r2SCAN on r2SCAN+rVV10 geometries gives a surface Al atom (bonded to 3 N, and to C of the adsorbate; 0.1 Å below the adsorbate-free surface's top heavy atom) beside reacted SiMe3Cl (split into C3H9Si (on Al and N) and Cl (on Al)) on bare (10$\bar{1}$0) face of AlN (adsorption density 1.08 nm⁻²) (remark: other products may be lower) a ground-state Bader charge of Al of 2.39 e and an Al Bader charge (core-hole state, incl. hole charge) of 2.63 e.

r2SCAN on r2SCAN+rVV10 geometries gives a surface Al atom (bonded to 6 Ni and 3 Al, and to O of the adsorbate; 0.2 Å above the adsorbate-free surface's top heavy atom; one of 2 alike) beside intact adsorbed Si(OEt)4 on bare NiAl(110) (coverage 1.08 per nm²) (remark: partly dissociated, with a bond stretched by over 18%) a ground-state Bader charge of Al of 1.86 e, an Al Bader charge (core-hole state, incl. hole charge) of 0.55 e and a CLS_max − CLS_min for Al 2p3/2 over like atoms (initial state) of 0.31 eV.

r²SCAN predicts that interstitial Au in alpha-Al2O3 [R-3c] (charge +1) has a Bader charge of one Al atom 2.5 Å from the defect center of 2.51 e, a Bader charge of one O atom 2.6 Å from the defect center of -1.63 e, a Bader charge of one O atom 2.7 Å from the defect center of -1.70 e, a Bader charge of one O atom 3.0 Å from the defect center of -1.70 e, a Bader charge of one Al atom 3.1 Å from the defect center of 2.49 e and a Bader charge of one O atom 3.2 Å from the defect center of -1.63 e.

r²SCAN gives a complex of antisite Zn on the Ga sublattice and Ga-site Al in InGaZnO$_{4}$ [P2/m] (Ga and Zn ordered in rows, charge -1, atom: Al with 5 O at 1.78 to 1.95 Å, part of the defect) a ground-state Bader charge of Al of 2.50 e.

r2SCAN on r2SCAN+rVV10 geometries predicts that an Al atom (bonded to 3 Cl, and to 3 O of the surface) of intact adsorbed AlCl3 on 4H-SiC(0001):OH (all top Si atoms singly terminated) (adsorption density 1.02 nm⁻²) (remark: an idealized termination) has a ground-state Bader charge of Al of 2.47 e, an Al Bader charge (core-hole state, incl. hole charge) of 2.70 e and a change in adsorbate Bader electron population from the ground state to the core-hole state (overestimates electron transfer) of 0.26.

r²SCAN gives an extra Al atom in organosilicate glass (SiCOH) with one methyl group to three Si (charge 0, mean over cells) (remark: the glass is a bond-switching model) a Bader charge of Al at the transition state of migration of 1.43 e, a net spin moment at the migration saddle point of 1 Bohr magnetons, a distance between Al and the closest neighboring atom in the activated state of migration of 1.86 Å and a host strain energy at the saddle point of the hop of 7.11 eV.

r2SCAN on r2SCAN+rVV10 geometries predicts that an Al atom (bonded to C and 2 Cl, and to Si of the surface) of intact adsorbed AlMeCl2 on bare Si(100), with buckled dimers (p(2×2)) (coverage 0.85 per nm²) (remark: at best metastable, as a reacted form is lower) has a ground-state Bader charge of Al of 2.16 e, an Al Bader charge (core-hole state, incl. hole charge) of 1.44 e and a change in adsorbate Bader electron population from the ground state to the core-hole state (overestimates electron transfer) of 1.17.

r2SCAN on r2SCAN+rVV10 geometries predicts that a surface Al atom (bonded to 6 Ru and 2 Al, and to F of the adsorbate; 0.2 Å above the adsorbate-free surface's top heavy atom; one of 2 alike) beside intact adsorbed TiF4 on bare (110) face of RuAl (adsorption density 1.00 nm⁻²) has a ground-state Bader charge of Al of 1.97 e and an Al Bader charge (core-hole state, incl. hole charge) of 0.74 e.